Task: estimate the r2SCAN result for La5Al3 (I4/mcm).
Answer: Al–Al nearest-neighbor distance 2.99 Å, La–La nearest-neighbor distance 2.99 Å and distance between the nearest lanthanum and aluminum atoms 3.25 Å

Q: What does r²SCAN+U give for LiNiGaF6 (P4_2nm)?
A: The distance between the nearest gallium and fluorine atoms is 1.89 Å, the distance between the nearest lithium and fluorine atoms is 2.00 Å and the distance between the nearest nickel and fluorine atoms is 2.00 Å.

Task: estimate the r2SCAN result for Ba2CuAu3Al4 (P-4m2).
Answer: distance between the nearest gold and aluminum atoms 2.59 Å, distance between the nearest copper and aluminum atoms 2.59 Å and distance between the nearest barium and copper atoms 3.46 Å

Q: What does r²SCAN+U+rVV10 give for MnF2·2H2O (C2/m)?
A: The distance between the nearest oxygen and hydrogen atoms is 0.98 Å, the distance between the nearest hydrogen and fluorine atoms is 1.70 Å and the distance between the nearest manganese and fluorine atoms is 2.12 Å.

Task: estimate the r2SCAN result for SrAgZn2 (Pmn2_1).
Answer: Zn–Zn nearest-neighbor distance 2.66 Å, distance between the nearest silver and zinc atoms 2.67 Å and distance between the nearest strontium and zinc atoms 3.35 Å

Task: estimate the r2SCAN result for CaIrGaAl (Cmc21).
Answer: distance between the nearest iridium and aluminum atoms 2.51 Å, distance between the nearest iridium and gallium atoms 2.54 Å and distance between the nearest calcium and iridium atoms 2.90 Å

Task: estimate the r²SCAN+U result for Ni3Mn(PO4)4 (Pm).
Answer: distance between the nearest phosphorus and oxygen atoms 1.50 Å, distance between the nearest manganese and oxygen atoms 1.86 Å and distance between the nearest nickel and oxygen atoms 1.88 Å

Task: estimate the r2SCAN result for BaCa3Pd8 (P3m1).
Answer: Pd–Pd nearest-neighbor distance 2.71 Å, distance between the nearest calcium and palladium atoms 3.16 Å and distance between the nearest barium and palladium atoms 3.22 Å

Q: What does r²SCAN+U give for Ba2FePtO6 (Fm-3m)?
A: The distance between the nearest platinum and oxygen atoms is 2.00 Å, the distance between the nearest iron and oxygen atoms is 2.03 Å and the distance between the nearest barium and oxygen atoms is 2.85 Å.

Task: estimate the r2SCAN result for Rb2RuO4 (Pnma).
Answer: distance between the nearest ruthenium and oxygen atoms 1.76 Å and distance between the nearest rubidium and oxygen atoms 2.78 Å

Task: estimate the r²SCAN+rVV10 result for CsHg2PuCl8 (P-1).
Answer: distance between the nearest mercury and chlorine atoms 2.37 Å, distance between the nearest plutonium and chlorine atoms 2.66 Å and distance between the nearest cesium and chlorine atoms 3.36 Å

Task: estimate the r2SCAN result for Rb3PuO4(OH)2·H2O (P2_1/c).
Answer: distance between the nearest oxygen and hydrogen atoms 0.97 Å, distance between the nearest plutonium and oxygen atoms 1.87 Å and distance between the nearest rubidium and oxygen atoms 2.85 Å

Task: estimate the r2SCAN result for Zr3TiRh2 (P4/mmm).
Answer: distance between the nearest zirconium and rhodium atoms 2.82 Å and distance between the nearest zirconium and titanium atoms 2.96 Å

Q: What does r²SCAN+U+rVV10 give for RbTlNiBr4 (P21/m)?
A: The distance between the nearest nickel and bromine atoms is 2.38 Å, the distance between the nearest thallium and bromine atoms is 3.33 Å and the distance between the nearest rubidium and bromine atoms is 3.40 Å.

Q: What does r2SCAN give for Sr2Pt7Al12 (P-6)?
A: The distance between the nearest platinum and aluminum atoms is 2.50 Å, the distance between the nearest strontium and platinum atoms is 3.23 Å and the distance between the nearest strontium and aluminum atoms is 3.24 Å.

Q: What does r2SCAN give for Sn4As3S (Amm2)?
A: The distance between the nearest tin and sulfur atoms is 2.67 Å and the distance between the nearest tin and arsenic atoms is 2.71 Å.

Q: What does r2SCAN give for ZnPtSbO6 (P-31c)?
A: The distance between the nearest platinum and oxygen atoms is 1.98 Å, the distance between the nearest antimony and oxygen atoms is 2.00 Å and the distance between the nearest zinc and oxygen atoms is 2.13 Å.

Q: What does r2SCAN give for Fr2RuO2F4 (C2/m)?
A: The distance between the nearest ruthenium and oxygen atoms is 1.72 Å, the distance between the nearest ruthenium and fluorine atoms is 1.98 Å and the distance between the nearest francium and fluorine atoms is 3.18 Å.

Q: What does r2SCAN give for LaPt2P2 (P4/nmm)?
A: The distance between the nearest platinum and phosphorus atoms is 2.42 Å and the distance between the nearest lanthanum and phosphorus atoms is 3.20 Å.

Task: estimate the r2SCAN result for BaPt5Si2 (Immm).
Answer: distance between the nearest platinum and silicon atoms 2.39 Å and distance between the nearest barium and silicon atoms 3.33 Å

Task: estimate the r²SCAN+rVV10 result for C10H6Cl4O2P2 (P2_1).
Answer: distance between the nearest carbon and hydrogen atoms 1.08 Å, C–C nearest-neighbor distance 1.37 Å, distance between the nearest phosphorus and oxygen atoms 1.47 Å and distance between the nearest phosphorus and chlorine atoms 2.01 Å

Q: What does r2SCAN give for Sr3Zn4Ge4 (Immm)?
A: The Ge–Ge nearest-neighbor distance is 2.52 Å, the distance between the nearest zinc and germanium atoms is 2.56 Å, the distance between the nearest strontium and germanium atoms is 3.19 Å and the distance between the nearest strontium and zinc atoms is 3.21 Å.

Task: estimate the r2SCAN result for PbMgCd2F8 (P2/m).
Answer: distance between the nearest magnesium and fluorine atoms 2.00 Å, distance between the nearest cadmium and fluorine atoms 2.21 Å and distance between the nearest lead and fluorine atoms 2.38 Å

Task: estimate the r²SCAN+rVV10 result for K3Ce3NpS8 (R-3m).
Answer: distance between the nearest neptunium and sulfur atoms 2.72 Å, distance between the nearest cerium and sulfur atoms 2.85 Å and distance between the nearest potassium and sulfur atoms 3.21 Å

Task: estimate the r²SCAN+rVV10 result for Li4HgSb2 (R-3m).
Answer: distance between the nearest mercury and antimony atoms 2.66 Å and distance between the nearest lithium and antimony atoms 2.81 Å

Q: What does r²SCAN+rVV10 give for RbICl6 (C2/c)?
A: The distance between the nearest iodine and chlorine atoms is 2.49 Å and the distance between the nearest rubidium and chlorine atoms is 3.50 Å.

Q: What does r2SCAN give for FeHgAsO (P4/nmm)?
A: The distance between the nearest iron and oxygen atoms is 2.08 Å, the distance between the nearest iron and arsenic atoms is 2.39 Å and the distance between the nearest mercury and arsenic atoms is 2.73 Å.

Q: What does r²SCAN+rVV10 give for Lu2SnCl2 (P-3m1)?
A: The distance between the nearest lutetium and chlorine atoms is 2.78 Å and the distance between the nearest lutetium and tin atoms is 2.93 Å.

Task: estimate the r²SCAN+rVV10 result for Rb3KNa2Bi2 (P3m1).
Answer: distance between the nearest sodium and bismuth atoms 3.33 Å, distance between the nearest potassium and sodium atoms 3.78 Å, distance between the nearest rubidium and potassium atoms 3.79 Å, distance between the nearest rubidium and bismuth atoms 3.81 Å and Rb–Rb nearest-neighbor distance 3.82 Å

Q: What does r2SCAN give for La2Ni4GaSi (P-3m1)?
A: The distance between the nearest nickel and silicon atoms is 2.39 Å, the distance between the nearest nickel and gallium atoms is 2.40 Å and the distance between the nearest lanthanum and nickel atoms is 2.87 Å.

Q: What does r2SCAN give for ZrV6Ga6 (Immm)?
A: The V–V nearest-neighbor distance is 2.56 Å, the distance between the nearest vanadium and gallium atoms is 2.62 Å and the distance between the nearest zirconium and gallium atoms is 2.80 Å.

Q: What does r2SCAN give for HfTa2Ru (Immm)?
A: The distance between the nearest hafnium and ruthenium atoms is 2.77 Å and the Ta–Ta nearest-neighbor distance is 2.78 Å.